Calculated properties

When ordered WS1.5Se0.5 [P2_1/m, monoclinic] is calculated with LDA (remark: doubtful: it includes the strain energy of another functional's geometry), the relative energy vs. Pmm2 ordering is -0.736 meV/atom.
When AlGaAu [F-43m, cubic] (under biaxial strain of +4.5% in the (001) plane, other dimensions fixed) is calculated with SevenNet-0 (machine-learned potential), the E_strained − E_unstrained is 35.59 meV/atom and the average in-plane stress (tensile positive) is 5.873 GPa.